DFT results

At the r2SCAN level, a Zn atom (bonded to 4 O; 3.99 Å from the defect) at an O vacancy holding one H (charge +1; as H on metal; the missing O was bonded to 3 Ga; nearest metals Ga at 1.7 Å, Ga at 1.9 Å, Ga at 2.0 Å, Zn at 3.5 Å and Zn at 3.5 Å) in amorphous multicomponent oxide with In, Ga and Zn cations in a mole ratio of 1:3:2 (remark: not checked against measurements; a learned potential made the glass; without the cell's charged background, about 0.2 eV higher per unit of positive charge; with the core hole its sign may differ) shows an initial-state Zn 1s core-level binding energy shift relative to the Zn average in the defect-free film of -0.17 eV and a Zn 1s BE shift (initial state only, same atom, defective minus pristine) of -0.05 eV. At the ωB97M-V//ωB97X-D3(BJ) level, the gas-phase dissociation SnHI⁺ → SnI + H⁺ (remark: not checked against measurements) shows a dissociation energy at 0 K of 7.23 eV. At the PBEsol ΔSCF on r²SCAN+rVV10 geometries level, a C atom (in C4H13HfN2O; bonded to 3 H and N; C-N 1.47 Å; one of 3 alike) of the adsorbed product of the step O-Hf(C5H5)(NMe2)2* + H2O → O-Hf(NMe2)2(OH)* + CpH (earlier: HfCp(NMe2)3 binds at O-H and loses NMe2 as HNMe2) on silanol-terminated SiO2 (α-cristobalite, (101) face) with 4.9 single ≡Si–OH sites per nm² (θ = 0.61 nm⁻²) (remark: its lab check passed, but had no case like this; the product may have lower forms) shows a C 1s BE (vs. E_vac of the adsorbate-free surface, one-point calibration to experiment) of 290.96 eV. At the RPBE on rescaled r²SCAN geometries level, a freestanding 3.06 nm thick membrane with (110) surface orientation, made of gold (Au) in No. 225 (21 ML, T = 300 K, I ∥ [1-10]) (remark: not checked against measurements) shows a width-normalized ballistic conductance at ΔE_F = -0.2 eV of 33.6 G₀/nm, a width-normalized ballistic conductance at ΔE_F = -0.1 eV of 34.5 G₀/nm, a width-normalized ballistic conductance at ΔE_F = +0.1 eV of 35.2 G₀/nm and a width-normalized ballistic conductance at ΔE_F = +0.2 eV of 35.8 G₀/nm.